formula, symmetry, case, theory, remark, result
cadmium(II) telluride, F-43m, "full 60° dislocation, Burgers vector 1/2⟨110⟩, line along ⟨110⟩, glide plane (111), core structure: glide set, with a 5/7 ring and a single period, dipole array with cores 22 Å apart", HSE06 on r²SCAN geometries, this method missed its lab check, "highest filled level above the bulk valence band (over both cores, with a bulk gap of 1.52 eV) 0.83 eV; lowest empty level above the bulk valence band (over both cores, with a bulk gap of 1.52 eV) 1.44 eV"
monoclinic HfO2, P21/c, "Mn on Hf's site, net spin 4 μB at charge -1 and 5 μB at charge -2", HSE06, such values missed their lab check, emission width at 0 K (electron capture at charge -1) 0.65 eV